formula	case	functional	remark	E(solute at its most stable site on either fracture surface) − E(solute on a substitutional site in bulk Ir) [eV]
platinum solute at the Σ11[1-10](113) symmetrical tilt grain boundary in face-centered cubic iridium	1 solute atom per 0.86 nm²	r²SCAN	not checked against measurements	-0.77